Computed values

[rev-vdW-DF2] solid Cr(C10H9)2 (C10H9 has SMILES Cc1cc2cccc[c-]2c1), molecular crystal, sp. gr. P21/c, Z(primitive) = 2 (remark: this method missed its lab check on differences between like compounds): change in zero-point vibrational energy (ZPVE) upon sublimation = -3.4 kJ mol⁻¹
[rev-vdW-DF2] solid Ca(dme)(C5H5)2, molecular crystal, space group Fdd2, 2 formula units per primitive cell (remark: this method missed its lab check on differences between like compounds): change in zero-point vibrational energy (ZPVE) upon sublimation = -5.2 kJ mol⁻¹
[rev-vdW-DF2] solid MgNb2(C2H6O)2(OEt)12 (C2H6O has SMILES CCO), molecular crystal in P-1, 1 formula unit in the primitive cell, disorder replaced by one ordered configuration (remark: this method missed its lab check on differences between like compounds): change in zero-point vibrational energy (ZPVE) upon sublimation = -4.0 kJ mol⁻¹
[rev-vdW-DF2] solid C10H24Cl2GeN6 (SMILES CN(C)C(=[N][Ge]([Cl])([Cl])[N]=C(N(C)C)N(C)C)N(C)C), molecular crystal, sp. gr. P21/c, Z(primitive) = 4 (remark: this method missed its lab check on differences between like compounds): change in zero-point vibrational energy (ZPVE) upon sublimation = -4.3 kJ mol⁻¹